formula, space group, functional, difference between the direct and fundamental band gaps (HSE06+SOC) [eV], spin–orbit lowering of the HSE06 gap Eg [eV]
BeSi₃As₂, P4̄m2, HSE06 with spin-orbit coupling, 0.11, 0.06